With DFT (r2SCAN), we obtain for Cs4Fe2Mo2O11 in P21/m a largest atomic moment of 3.47 μB, a magnetisation of 0.00 T and a lead of parallel spins over the best other order of -426 meV per magnetic atom. Calculations on Fe2Al2Si3 in #139 with DFT (r2SCAN) yield a largest atomic moment of 0.62 μB, a magnetisation of 0.00 T, a size of the spin polarisation at Fermi level of 0.00 % and a lead of parallel spins over the best other order of -20 meV per magnetic atom. Calculations on K3Mn5Al2Ge2O18 in C2/m with r²SCAN+rVV10 (remark: the magnetic order is undecided) yield a largest atomic moment of 3.19 μB, a magnetisation of 0.14 T and a lead of parallel spins over the best other order of -18 meV per magnetic atom. Calculations on ZnFe2GeN4 in I212121 with DFT (r2SCAN) yield a largest atomic moment of 3.29 μB and a magnetisation of 0.00 T.